{"compound": "β-Ge3N4", "space_group": "P63/m", "system": "+3.6% shear strain between [1-100] and [11-20]", "method": "CAM-B3LYP", "theoretical E_g (direct) [eV]": 6.935}